* cubic perovskite PbTiO3, starting from the Pm-3m structure: revPBE calculated smallest direct gap 1.636 eV